CoPt [Pmma] | PET-OMat-S (machine-learned potential) (remark: not the ground state) | elastic Debye temperature: 298.5 K
CaGe3S4 [Pm, no. 6] | rVV10 | hole mass (harmonic mean over directions): 0.241 m_e | shear modulus (Hill average): 23.26 GPa | Young's modulus (Hill average): 59.48 GPa | Poisson's ratio (Hill average): 0.278 | longitudinal speed of sound in a polycrystal: 4.607 km/s
Hg3Mg3S5Te [P3m1, no. 156] | rev-vdW-DF2 | computed band gap: 0.00 eV
PbBeSnTe3 [Imm2, no. 44] | MVS | density of states within about 0.2 eV of the Fermi level: 0.107 states/eV per atom